DFT results

VASP (PBE+U) predicts that GaN with the Hg–S pair defect has a nonradiative hole capture barrier of 0.0710 eV, a log₁₀ Cp of -6.96 cm³/s and a PL energy of 2.42 eV.

HSE06 configuration-coordinate curves (equal parabolas), with PBE+U band edges corrected to HSE06 gives Al₉Ga₂₇N₃₆:Ca a nonradiative hole capture barrier of 0.100 eV.

VASP (PBE+U) predicts that GaN:Be has a nonradiative hole capture barrier of 0.0176 eV and an electron capture coefficient (radiative) of 0.311 10⁻¹³ cm³/s.

VASP (PBE+U) predicts that GaN with the Hg–O pair defect has a nonradiative hole capture barrier of 0.0257 eV and a log₁₀ Cp of -6.71 cm³/s.

HSE06 configuration-coordinate curves (equal parabolas), with PBE+U band edges corrected to HSE06 predicts that Al₂₄Ga₁₂N₃₆ with the C–Si pair defect has a nonradiative hole capture barrier of 0.0363 eV.

VASP (PBE+U) gives Ga₃₀In₆N₃₆ with the Hg–O pair defect a nonradiative hole capture barrier of 0.00633 eV, a PL energy of 1.98 eV and an electron capture coefficient (radiative) of 1.63 10⁻¹³ cm³/s.

HSE06 configuration-coordinate curves (equal parabolas), with PBE+U band edges corrected to HSE06 predicts that Be in Al8Ga28N36 has a nonradiative hole capture barrier of 0.00142 eV.

HSE06 configuration-coordinate curves (equal parabolas), with PBE+U band edges corrected to HSE06 gives Hg in Al14Ga19In3N36 a nonradiative hole capture barrier of 0.594 eV.

VASP (PBE+U) gives Al₁₂Ga₁₈In₆N₃₆:Hg a nonradiative hole capture barrier of 0.191 eV and a PL energy of 1.86 eV.

VASP (PBE+U) gives Ga₃₂In₄N₃₆:Cd a nonradiative hole capture barrier of 0.0861 eV and a PL energy of 1.95 eV.

HSE06 configuration-coordinate curves (equal parabolas), with PBE+U band edges corrected to HSE06 predicts that Hg in Al12Ga20In4N36 has a nonradiative hole capture barrier of 0.408 eV.